With DFT-PBEsol, we obtain for HfO2:Ba (Pca2₁, 6.25% cation-site substitution, 3.12% of O sites vacant for charge balance) ((111) film with εxx = εyy = +2% in the film plane, one quasirandom Hf30Ba2O62 supercell, monodomain, index 1 for the long axis, index 3 for the polarization direction relative to fluorite) (remark: not checked against measurements; the polar phase is strongly distorted) a second-order elastic constant C44 of 72 GPa, a second-order elastic constant C55 of 21 GPa and a second-order elastic constant C66 of 54 GPa. Calculations on Pca2₁ HfO2 with La on 6.25% and V on 6.25% of the cation sites (fully relaxed, one Hf28La2V2O64 special quasirandom structure (SQS), single-domain, x_1 along the long axis and x_3 along P, with P referenced to fluorite) with DFT-PBEsol (remark: not checked against measurements) yield a second-order elastic constant C44 of 71 GPa, a second-order elastic constant C55 of 59 GPa and a second-order elastic constant C66 of 84 GPa. Calculations on polar orthorhombic (Pca21) HfO2 with Mg on 3.12% of the cation sites, compensating vacancies on 1.56% of the O sites and uncompensated vacancies on 1.56% of the O sites (stress-free, one quasi-random Hf31MgO62 cell, single domain, axis 1 the long one and 3 along the polarization as counted from fluorite) with DFT (r2SCAN) (remark: not checked against measurements) yield a second-order elastic constant C44 of 89 GPa, a second-order elastic constant C55 of 83 GPa and a second-order elastic constant C66 of 123 GPa. Calculations on ferroelectric orthorhombic ZrO2 (space group Pca21) with 1.56% of the anion sites occupied by S (zero stress, Zr32O63S supercell, single domain, axis 1 ∥ long axis, axis 3 ∥ P (fluorite reference)) with DFT-PBEsol (remark: not checked against measurements) yield a second-order elastic constant C44 of 78 GPa, a second-order elastic constant C55 of 84 GPa and a second-order elastic constant C66 of 117 GPa.